Computed values

crystal; space group; system; method; remark; A_iso(¹⁷⁷Hf) [MHz]; dipolar ¹⁷⁷Hf hyperfine coupling constant T (A∥ = a_iso + 2T) [MHz]
monoclinic HfO₂; P2₁/c, monoclinic; Ba_Hf center, charge -1, spin 1/2, about C1 symmetry, nucleus: Hf with 7 O at 2.02 to 2.32 Å, 2.12 Å from the atom with the most spin; PBEsol on HSE06 geometries; "this charge is never the stable one; the isotropic part lacks core polarization"; -6.23; 1.56